Simulation summary

In-Ga-Zn oxide (amorphous, 4:1:1 metal atomic ratio), O atom (neighbours Ga at 1.81 Å (which has 4 O), In at 2.13 Å (6 O), In at 2.18 Å (4 O); 2.62 Å from the defect) at an O vacancy holding one H (charge +1; as H on metal; the missing O was bonded to 3 In and 1 Ga; nearest metals In at 2.1 Å, Ga at 2.2 Å, In at 2.3 Å, In at 2.7 Å and Zn at 3.0 Å) by r²SCAN ΔSCF (remark: not checked against measurements; a learned potential made the glass; without the cell's charged background, about 0.2 eV higher per unit of positive charge) -> ΔBE(O 1s) relative to the O mean in the defect-free film 0.06 eV
bare monoclinic HfO2(-111), C atom (in C5H7O2; bonded to O and 2 C; one of 2 alike) of reacted acetylacetone (enol) (split into C5H7O2 (on Hf) and H (on O)), coverage 0.76 per nm² by r²SCAN on r²SCAN+rVV10 geometries (remark: other products may be lower; less sure, as electrons probably drifted into a level that the hole pulls down) -> Q_Bader of C (final state, incl. core-hole charge) -0.36 e, screening electrons gained by the adsorbate with the core hole (Bader count, which overstates charge transfer) 0.19
diamond cubic Si (space group Fd-3m), B on Si's site next to interstitial Mn, charge +1, spin 5/2, about C3v symmetry, nucleus: Mn with 1 B at 2.21 Å and 9 Si at 2.48 to 2.82 Å, part of the defect and with the most spin by r²SCAN on HSE06 geometries (remark: not checked against measurements) -> ⁵⁵Mn quadrupole coupling constant C_Q -20.5 MHz
AlN(10-10) fully covered with Al–NH2 and N–H groups (one adsorbate per top-layer Al or N), band of the scissor of NH2 bonded to Al (2 modes per cell) at the reacting site after the step N-H* + Hf(NMe2)4 → N-Hf(NMe2)3* + HNMe2, computational cell 0.9 nm² in area by rev-vdW-DF2 (remark: the product may have lower forms) -> intensity-weighted mean harmonic frequency 1528 1/cm
amorphous InGaZnO4 cooled from the melt at 3 K/ps, O atom (bonded to 2 In, 1 Ga and 1 Zn; 3.07 Å from the defect) at an O vacancy holding two H (charge 0; as two H on metals; the missing O was bonded to 2 In and 1 Ga; nearest metals Ga at 1.9 Å, In at 2.0 Å, In at 2.5 Å, Zn at 3.1 Å and Ga at 3.4 Å) by r2SCAN meta-GGA (remark: such values missed their lab check; a learned potential made the glass) -> ¹⁷O NMR quadrupolar coupling parameter C_Q -1.94 MHz, asymmetry parameter of the nuclear quadrupole interaction 0.54
hydroxylated α-cristobalite SiO2(101) (single silanols, 4.9 OH/nm²), surface O atom (bonded to H and Si, and to Al of the adsorbate; donating an H bond to O; 0.1 Å below the adsorbate-free surface's top heavy atom) beside the adsorbed product of the step O-H* + AlMe2Cl → O-AlMeCl* + CH4, surface coverage 0.61 nm⁻² by r²SCAN ΔSCF on r²SCAN+rVV10 geometries (remark: its lab check passed, but had no case like this; the product may have lower forms) -> O 1s BE (vs. E_vac of the adsorbate-free surface, one-point calibration to experiment) 540.01 eV, oxygen 1s core-electron binding energy shift (ΔCEBE) from the same level in the substrate 2.04 eV, initial-state contribution to the O 1s core-level shift relative to the substrate peak 1.75 eV, ΔBE_final(O 1s) vs. substrate peak 0.29 eV
elementary step cyclo[C(CHCH)CCHCHCH]* + O* -> cyclo[C(CCH)CCHCHCH]* + OH* on the Rh(211) surface by r²SCAN+rVV10//rev-vdW-DF2 (remark: the same calculation in rev-vdW-DF2 missed its lab check; the slab's lower magnetic state isn't used) -> energy barrier measured from the isolated adsorbed reactants 1.42 eV
In-Ga-Zn oxide (amorphous, 1:1:2 metal atomic ratio), O atom (bonded to 1 Ga and 2 Zn at 1.84 to 1.94 Å) (the higher in coupling of 2 such), melt-quench model no. 6, without defects by HSE06 on r²SCAN geometries (remark: such values missed their lab check; a learned potential made the glass) -> ¹⁷O NMR quadrupolar coupling parameter C_Q 5.63 MHz
Si-terminated (112) slab of tetragonal MoSi2 with N substituted at one Si site 0.5 Å below the surface, structural relaxation displaces nitrogen from the site by r²SCAN+rVV10 on rescaled rev-vdW-DF2 geometries (remark: the same calculation in rev-vdW-DF2 missed its lab check on pure metals; metastable, as a structure with a displaced host atom lies over 1 eV lower) -> formation energy of substitutional N at the Si site relative to NH3(g) − 3/2 H2(g) and Si(s) 2.26 eV, segregation energy ΔE_seg referenced to a like site 4.4 Å beneath the surface (negative values favour this site) -1.90 eV
cubic diamond (C), substitutional N atom (N_{C}), charge-state-specific ground-state geometry by HSE06 hybrid DFT -> ε(+/0) − E_v 3.50 eV, shift per unit pressure of the (+1/0) defect level measured from the valence band edge, E_T − E_V 11 meV/GPa, pressure derivative of the (+1/0) level depth below the conduction-band minimum -6 meV/GPa [lab value: C (diamond, Fd-3m): defect level below the conduction band 1.7 eV (for N, donor, deep level)]
gaseous BFI2, name: fluorodiiodoborane by binary-encounter-Bethe (BEB) theory on Hartree-Fock orbitals with an ωB97M-V threshold (remark: not checked against measurements) -> total EI cross section (10 eV) 0.0575 Å², total EI cross section (12 eV) 0.955 Å², total EI cross section (15 eV) 3.12 Å², total EI cross section (20 eV) 6.07 Å², total EI cross section (30 eV) 9.63 Å², total EI cross section (50 eV) 12.0 Å²
one fluorine atom introduced into the amorphous Ru50Ta50 structure, one simulation box, in the deepest energy well, surrounded by Ta at 2.12, 2.17, 2.21 and 2.23 Å by r2SCAN meta-GGA (remark: a learned potential made the glass) -> frequency of the lowest of three localized F vibrations with the host held fixed 294 1/cm, second-highest of the three vibrational frequencies of F in the frozen host 377 1/cm, ω_max of the three F vibrational modes in the frozen-host approximation 398 1/cm